Task: estimate the HSE06-D3(BJ)//r²SCAN+rVV10 result for the etch step (*C)2(*CH)CH + CH3(g) → (*C)2(*CH)C• + CH4(g) (CH3• taking H) on dimer-reconstructed diamond(100)-(2×1) capped with one H per dimer atom (cell area 1.01 nm²) (remark: its k-points omit Γ, so the gap may be too wide).
Answer: theoretical gap of the thin slab with its surface states (before the step) 4.62 eV, highest occupied level of the slab (before the step, relative to vacuum) -5.11 eV, lowest unoccupied level of the slab (before the step, relative to vacuum) -0.49 eV, theoretical gap of the thin slab with its surface states (at the transition state) 2.69 eV, theoretical gap of the thin slab with its surface states (after the step, with any gaseous product gone) 3.33 eV and highest occupied level of the slab (after the step, with any gaseous product gone, relative to vacuum) -4.79 eV

Q: What does HSE06-D3(BJ)//r²SCAN+rVV10 give for the etch step (*Si)(*SiF)2SiF + Cl(g) → (*Si)(*SiF)SiClF + *SiF• (Cl• breaking the Si-Si chain bond) on Si(110), with one F on each top Si atom (1.25 nm² cell) (remark: its k-points omit Γ, so the gap may be too wide)?
A: The theoretical gap of the thin slab with its surface states (before the step) is 2.43 eV, the highest occupied level of the slab (before the step, relative to vacuum) is -7.38 eV and the lowest unoccupied level of the slab (before the step, relative to vacuum) is -4.95 eV.